Relaxed structures from a DFT study of these cases:
- atomic P on the Mo(100) surface; 1.3 P atoms/nm²
- subsurface interstitial P under the Mo(100) surface; 1.3 P atoms/nm²

They can include metastable forms, forms that only their symmetry keeps from distorting, and reference structures, such as a clean host or a free molecule. Many lattices were held, and may come from another functional. Learned potentials proposed many of the starting structures, and made any amorphous part.

A slab (56 Mo and 1 P atoms), relaxed in rev-vdW-DF2 with the first 16 atoms held:
57
Lattice="8.9059 0 0 0 8.9059 0 0 0 22.9" pbc="T T F"
Mo 2.227 0 5.5
Mo 6.679 0 5.5
Mo 0 2.227 5.5
Mo 4.453 2.227 5.5
Mo 2.227 4.453 5.5
Mo 6.679 4.453 5.5
Mo 0 6.679 5.5
Mo 4.453 6.679 5.5
Mo 0 0 7.074
Mo 4.453 0 7.074
Mo 2.227 2.227 7.074
Mo 6.679 2.227 7.074
Mo 0 4.453 7.074
Mo 4.453 4.453 7.074
Mo 2.227 6.679 7.074
Mo 6.679 6.679 7.074
Mo 2.226 0 8.621
Mo 6.68 -0.001 8.621
Mo 0 2.226 8.621
Mo 4.453 2.227 8.619
Mo 2.227 4.453 8.619
Mo 6.679 4.453 8.619
Mo 0 6.68 8.621
Mo 4.453 6.679 8.619
Mo 0 0 10.227
Mo 4.453 0 10.206
Mo 2.226 2.226 10.217
Mo 6.68 2.227 10.217
Mo 0 4.453 10.206
Mo 4.453 4.453 10.226
Mo 2.226 6.68 10.217
Mo 6.68 6.68 10.218
Mo 2.242 0 11.776
Mo 6.665 0.001 11.776
Mo 0 2.242 11.776
Mo 4.453 2.234 11.765
Mo 2.235 4.453 11.764
Mo 6.672 4.453 11.767
Mo 0 6.665 11.775
Mo 4.453 6.671 11.766
Mo 0 0 13.341
Mo 4.454 0.001 13.347
Mo 0.002 4.453 13.347
Mo 2.233 2.233 13.383
Mo 6.673 2.233 13.384
Mo 4.452 4.453 13.423
Mo 2.234 6.673 13.384
Mo 6.673 6.673 13.385
Mo 6.673 0.001 14.832
Mo 4.447 2.14 14.771
Mo 8.901 2.236 14.833
Mo 2.141 4.448 14.771
Mo 6.776 4.453 14.773
Mo 8.905 6.672 14.832
Mo 4.451 6.771 14.772
Mo 2.237 8.903 14.832
P 0.001 0 15.919

A slab (56 Mo and 1 P atoms), relaxed in rev-vdW-DF2 with the first 16 atoms held:
57
Lattice="8.9059 0 0 0 8.9059 0 0 0 22.9" pbc="T T F"
Mo 2.227 0 5.5
Mo 6.679 0 5.5
Mo 0 2.227 5.5
Mo 4.453 2.227 5.5
Mo 2.227 4.453 5.5
Mo 6.679 4.453 5.5
Mo 0 6.679 5.5
Mo 4.453 6.679 5.5
Mo 0 0 7.074
Mo 4.453 0 7.074
Mo 2.227 2.227 7.074
Mo 6.679 2.227 7.074
Mo 0 4.453 7.074
Mo 4.453 4.453 7.074
Mo 2.227 6.679 7.074
Mo 6.679 6.679 7.074
Mo 2.227 0 8.635
Mo 4.452 2.221 8.611
Mo 8.905 2.227 8.618
Mo 2.227 4.458 8.611
Mo 6.68 4.453 8.618
Mo 0.005 6.681 8.611
Mo 4.453 6.68 8.635
Mo 6.675 8.904 8.611
Mo 2.228 2.224 10.209
Mo 6.671 2.218 10.195
Mo 0.008 4.461 10.195
Mo 4.452 4.455 10.21
Mo 6.678 6.68 10.211
Mo 0.002 8.905 10.212
Mo 2.238 6.691 10.258
Mo 4.441 8.894 10.258
Mo 4.452 2.202 11.72
Mo 2.227 4.477 11.719
Mo 0.023 6.681 11.719
Mo 6.656 8.905 11.72
Mo 2.214 0.011 11.838
Mo 8.886 2.245 11.771
Mo 6.699 4.433 11.771
Mo 4.465 6.668 11.838
Mo 6.629 2.174 13.344
Mo 2.233 2.292 13.327
Mo 4.447 4.389 13.328
Mo 0.05 4.504 13.343
Mo 6.744 6.687 13.332
Mo 8.843 8.899 13.335
Mo 2.237 6.689 13.502
Mo 4.441 8.895 13.505
Mo 4.447 2.239 14.766
Mo 2.23 4.439 14.766
Mo 0 6.688 14.766
Mo 6.678 8.894 14.766
Mo 8.752 2.387 14.871
Mo 6.834 4.292 14.871
Mo 1.753 0.484 14.98
Mo 4.93 6.199 14.978
P 3.334 7.786 15.613

A slab (56 Mo and 1 P atoms), relaxed in rev-vdW-DF2 with the first 16 atoms held:
57
Lattice="8.9059 0 0 0 8.9059 0 0 0 22.9" pbc="T T F"
Mo 2.227 0 5.5
Mo 6.679 0 5.5
Mo 0 2.227 5.5
Mo 4.453 2.227 5.5
Mo 2.227 4.453 5.5
Mo 6.679 4.453 5.5
Mo 0 6.679 5.5
Mo 4.453 6.679 5.5
Mo 0 0 7.074
Mo 4.453 0 7.074
Mo 2.227 2.227 7.074
Mo 6.679 2.227 7.074
Mo 0 4.453 7.074
Mo 4.453 4.453 7.074
Mo 2.227 6.679 7.074
Mo 6.679 6.679 7.074
Mo 2.225 0.006 8.632
Mo 0.006 2.225 8.628
Mo 4.451 2.231 8.623
Mo 6.681 4.448 8.619
Mo 2.225 4.454 8.634
Mo 4.45 6.681 8.633
Mo 8.901 6.678 8.619
Mo 6.674 8.904 8.625
Mo 4.456 0.005 10.219
Mo 8.903 0.007 10.183
Mo 2.234 2.244 10.232
Mo 6.681 2.221 10.209
Mo 0.006 4.432 10.208
Mo 4.459 4.452 10.224
Mo 2.243 6.683 10.175
Mo 6.648 6.672 10.193
Mo 4.443 2.232 11.742
Mo 6.692 4.431 11.738
Mo 8.858 6.667 11.713
Mo 2.24 0.035 11.762
Mo 0.012 2.202 11.792
Mo 2.245 4.485 11.805
Mo 4.464 6.698 11.828
Mo 6.675 8.888 11.769
P 2.05 6.801 12.866
Mo 0.007 8.863 13.306
Mo 4.494 0.109 13.383
Mo 6.688 2.207 13.377
Mo 0.009 4.393 13.429
Mo 4.59 4.371 13.375
Mo 6.734 6.591 13.351
Mo 2.223 2.29 13.529
Mo 2.537 5.313 14.614
Mo 2.251 8.416 14.681
Mo 4.363 2.323 14.806
Mo 6.846 4.331 14.816
Mo 0.12 6.732 14.786
Mo 6.717 8.627 14.844
Mo 4.627 6.936 14.857
Mo 8.632 1.829 14.969
Mo 1.069 3.646 15.635

A slab (56 Mo and 1 P atoms), relaxed in rev-vdW-DF2 with the first 16 atoms held:
57
Lattice="8.9059 0 0 0 8.9059 0 0 0 22.9" pbc="T T F"
Mo 2.227 0 5.5
Mo 6.679 0 5.5
Mo 0 2.227 5.5
Mo 4.453 2.227 5.5
Mo 2.227 4.453 5.5
Mo 6.679 4.453 5.5
Mo 0 6.679 5.5
Mo 4.453 6.679 5.5
Mo 0 0 7.074
Mo 4.453 0 7.074
Mo 2.227 2.227 7.074
Mo 6.679 2.227 7.074
Mo 0 4.453 7.074
Mo 4.453 4.453 7.074
Mo 2.227 6.679 7.074
Mo 6.679 6.679 7.074
Mo 0.079 2.236 8.598
Mo 4.427 2.252 8.596
Mo 6.689 4.532 8.598
Mo 4.444 6.6 8.598
Mo 2.147 8.897 8.598
Mo 6.705 8.88 8.595
Mo 2.242 4.438 8.656
Mo 8.89 6.694 8.656
Mo 0.005 0.009 10.281
P 5.566 1.113 10.306
Mo 2.221 2.218 10.281
Mo 7.085 2.631 10.276
Mo 0.071 4.519 10.274
Mo 4.459 4.452 10.279
Mo 2.155 6.613 10.274
Mo 6.674 6.68 10.279
Mo 4.047 8.501 10.276
Mo 2.245 4.442 11.878
Mo 6.682 4.546 11.935
Mo 4.45 6.587 11.935
Mo 8.888 6.691 11.878
Mo 2.141 -0.001 11.953
Mo 0.086 2.227 11.953
Mo 4.407 2.25 11.97
Mo 6.726 8.883 11.971
Mo 2.221 2.27 13.541
Mo 6.708 2.282 13.491
Mo 4.45 4.441 13.543
Mo 0.014 4.46 13.486
Mo 2.213 6.673 13.486
Mo 6.683 6.691 13.543
Mo 0.006 8.863 13.541
Mo 4.424 8.85 13.491
Mo 6.663 0.254 14.936
Mo 4.469 1.972 14.936
Mo 6.7 4.607 14.934
Mo 2.231 4.657 14.943
Mo 4.432 6.525 14.934
Mo 8.902 6.476 14.943
Mo 2.248 0.226 14.956
Mo 8.884 2.001 14.956

A slab (56 Mo and 1 P atoms), relaxed in rev-vdW-DF2 with the first 16 atoms held:
57
Lattice="8.9059 0 0 0 8.9059 0 0 0 22.9" pbc="T T F"
Mo 2.227 0 5.5
Mo 6.679 0 5.5
Mo 0 2.227 5.5
Mo 4.453 2.227 5.5
Mo 2.227 4.453 5.5
Mo 6.679 4.453 5.5
Mo 0 6.679 5.5
Mo 4.453 6.679 5.5
Mo 0 0 7.074
Mo 4.453 0 7.074
Mo 2.227 2.227 7.074
Mo 6.679 2.227 7.074
Mo 0 4.453 7.074
Mo 4.453 4.453 7.074
Mo 2.227 6.679 7.074
Mo 6.679 6.679 7.074
Mo 0.075 2.236 8.597
Mo 4.425 2.255 8.599
Mo 6.69 4.532 8.595
Mo 4.442 6.6 8.595
Mo 2.151 8.896 8.597
Mo 6.707 8.878 8.599
Mo 2.242 4.437 8.658
Mo 8.89 6.695 8.658
Mo 0.008 0.009 10.278
P 5.566 1.113 10.302
Mo 2.219 2.217 10.278
Mo 7.078 2.639 10.275
Mo 0.068 4.518 10.274
Mo 4.459 4.458 10.278
Mo 2.158 6.614 10.274
Mo 6.674 6.674 10.278
Mo 4.054 8.493 10.275
Mo 2.247 4.434 11.881
Mo 6.694 4.548 11.948
Mo 4.438 6.584 11.948
Mo 8.885 6.698 11.881
Mo 0.079 2.236 11.95
Mo 4.403 2.263 11.955
Mo 2.147 8.897 11.95
Mo 6.729 8.869 11.955
Mo 2.197 2.231 13.538
Mo 6.684 2.248 13.48
Mo 0.036 4.473 13.487
Mo 4.477 4.454 13.537
Mo 2.19 6.66 13.487
Mo 6.655 6.678 13.537
Mo 0.029 8.901 13.538
Mo 4.448 8.884 13.48
Mo 6.867 0.009 14.929
Mo 4.267 2.216 14.928
Mo 2.43 4.437 14.94
Mo 8.702 6.696 14.94
Mo 8.66 2.23 14.958
Mo 6.927 4.424 14.953
Mo 4.205 6.708 14.953
Mo 2.472 8.902 14.958

A slab (56 Mo and 1 P atoms), relaxed in rev-vdW-DF2 with the first 16 atoms held:
57
Lattice="8.9059 0 0 0 8.9059 0 0 0 22.9" pbc="T T F"
Mo 2.227 0 5.5
Mo 6.679 0 5.5
Mo 0 2.227 5.5
Mo 4.453 2.227 5.5
Mo 2.227 4.453 5.5
Mo 6.679 4.453 5.5
Mo 0 6.679 5.5
Mo 4.453 6.679 5.5
Mo 0 0 7.074
Mo 4.453 0 7.074
Mo 2.227 2.227 7.074
Mo 6.679 2.227 7.074
Mo 0 4.453 7.074
Mo 4.453 4.453 7.074
Mo 2.227 6.679 7.074
Mo 6.679 6.679 7.074
Mo 2.226 0.003 8.625
Mo 6.678 -0.001 8.617
Mo 4.455 2.226 8.645
Mo 8.898 2.226 8.631
Mo 2.226 4.45 8.625
Mo 6.678 4.454 8.617
Mo 0.001 6.68 8.62
Mo 4.45 6.68 8.628
Mo 4.456 0.003 10.218
Mo 2.224 2.227 10.19
Mo 6.676 2.226 10.221
Mo 4.456 4.45 10.218
Mo 8.903 4.455 10.218
Mo 2.232 6.679 10.196
Mo 6.679 6.679 10.22
Mo 8.903 8.904 10.218
Mo 4.471 2.227 11.797
Mo 8.891 2.227 11.773
Mo 2.228 4.477 11.76
Mo 6.678 4.454 11.76
Mo 4.463 6.679 11.761
Mo 8.888 6.679 11.76
Mo 2.228 8.883 11.76
Mo 6.677 8.904 11.76
Mo 2.224 2.228 13.26
Mo 8.888 0.001 13.39
Mo 6.667 2.227 13.411
Mo 4.471 4.482 13.38
Mo 8.888 4.453 13.394
Mo 2.21 6.679 13.356
Mo 6.684 6.678 13.417
Mo 4.47 8.878 13.381
P 4.378 2.226 14.675
Mo 2.202 0.066 14.822
Mo 2.204 4.383 14.822
Mo 6.728 4.482 14.767
Mo 0.114 6.691 14.773
Mo 4.284 6.684 14.778
Mo 6.732 8.867 14.767
Mo 0.089 2.226 14.866
Mo 2.277 2.225 16.092

A slab (56 Mo and 1 P atoms), relaxed in rev-vdW-DF2 with the first 16 atoms held:
57
Lattice="8.9059 0 0 0 8.9059 0 0 0 22.9" pbc="T T F"
Mo 2.227 0 5.5
Mo 6.679 0 5.5
Mo 0 2.227 5.5
Mo 4.453 2.227 5.5
Mo 2.227 4.453 5.5
Mo 6.679 4.453 5.5
Mo 0 6.679 5.5
Mo 4.453 6.679 5.5
Mo 0 0 7.074
Mo 4.453 0 7.074
Mo 2.227 2.227 7.074
Mo 6.679 2.227 7.074
Mo 0 4.453 7.074
Mo 4.453 4.453 7.074
Mo 2.227 6.679 7.074
Mo 6.679 6.679 7.074
Mo 6.687 4.452 8.3
Mo 4.441 2.211 8.644
Mo 4.439 6.695 8.643
Mo 2.224 0 8.671
Mo 6.682 0.001 8.661
Mo 0.007 2.216 8.659
Mo 2.217 4.452 8.652
Mo 0.009 6.689 8.656
Mo 0.01 0.001 10.272
Mo 4.439 0.001 10.28
Mo 6.681 2.142 10.283
Mo 2.22 2.213 10.269
Mo 4.347 4.45 10.253
Mo 0.077 4.452 10.283
Mo 2.221 6.691 10.267
Mo 6.682 6.776 10.271
P 6.649 4.464 10.505
Mo 2.226 8.903 11.836
Mo 4.45 2.211 11.91
Mo 8.901 2.217 11.946
Mo 2.251 4.45 11.883
Mo 4.452 6.687 11.909
Mo 8.903 6.685 11.944
Mo 6.684 8.902 11.917
Mo 6.773 4.43 12.681
Mo 2.233 2.201 13.455
Mo 2.238 6.697 13.453
Mo 0.036 8.902 13.468
Mo 4.452 8.9 13.464
Mo 6.615 2.104 13.65
Mo 4.395 4.447 13.567
Mo 0.258 4.457 13.614
Mo 6.625 6.777 13.639
Mo 2.42 8.893 14.922
Mo 4.184 2.162 14.986
Mo 8.745 2.181 14.989
Mo 2.442 4.45 14.998
Mo 4.193 6.746 14.986
Mo 8.745 6.727 14.996
Mo 6.964 8.888 15.023
Mo 7.176 4.447 15.154

A slab (56 Mo and 1 P atoms), relaxed in rev-vdW-DF2 with the first 16 atoms held:
57
Lattice="8.9059 0 0 0 8.9059 0 0 0 22.9" pbc="T T F"
Mo 2.227 0 5.5
Mo 6.679 0 5.5
Mo 0 2.227 5.5
Mo 4.453 2.227 5.5
Mo 2.227 4.453 5.5
Mo 6.679 4.453 5.5
Mo 0 6.679 5.5
Mo 4.453 6.679 5.5
Mo 0 0 7.074
Mo 4.453 0 7.074
Mo 2.227 2.227 7.074
Mo 6.679 2.227 7.074
Mo 0 4.453 7.074
Mo 4.453 4.453 7.074
Mo 2.227 6.679 7.074
Mo 6.679 6.679 7.074
Mo 2.227 0.002 8.62
Mo 4.456 2.229 8.618
Mo 8.904 2.229 8.618
Mo 2.227 4.453 8.63
Mo 6.679 4.456 8.625
Mo 4.455 6.679 8.627
Mo 8.904 6.68 8.627
Mo 6.679 8.904 8.633
Mo 0.005 0.003 10.204
Mo 4.448 0.003 10.205
Mo 2.227 2.223 10.211
Mo 6.679 2.227 10.204
Mo 0 4.453 10.207
Mo 4.454 4.453 10.207
Mo 2.227 6.686 10.198
Mo 6.679 6.668 10.193
P 6.68 4.431 11.592
Mo 2.226 4.447 11.744
Mo 2.227 0.015 11.765
Mo 6.679 0.014 11.764
Mo 0.022 2.223 11.753
Mo 4.431 2.223 11.755
Mo 0.027 6.694 11.769
Mo 4.425 6.694 11.769
Mo 6.68 2.267 13.333
Mo 4.436 4.456 13.35
Mo 6.679 6.67 13.279
Mo 0.014 0.025 13.383
Mo 4.438 0.026 13.386
Mo 2.226 2.236 13.423
Mo 0.018 4.455 13.352
Mo 2.226 6.677 13.377
Mo 4.566 2.263 14.735
Mo 8.803 2.26 14.734
Mo 2.226 4.501 14.752
Mo 6.679 4.568 14.816
Mo 4.549 6.693 14.818
Mo 8.811 6.693 14.817
Mo 2.221 8.805 14.764
Mo 6.677 8.806 14.805
Mo 6.679 6.624 16.204
